{"compound": "reduced-density amorphous InGaZnO4 (ρ = 5.24 g cm⁻³)", "system": "O atom (bonded to 1 In and 3 Zn; 2.97 Å from the defect) at an O vacancy (charge +2; the missing O was bonded to 1 In, 1 Ga and 1 Zn; nearest metals In at 2.2 Å, Zn at 2.2 Å, Ga at 2.8 Å, Zn at 3.1 Å and In at 3.5 Å)", "method": "DFT (r2SCAN)", "remark": "such values missed their lab check; a learned potential made the glass; includes a lasting rearrangement of the glass", "¹⁷O quadrupolar coupling constant C_Q [MHz]": 3.09, "asymmetry parameter of the nuclear quadrupole interaction": 0.65}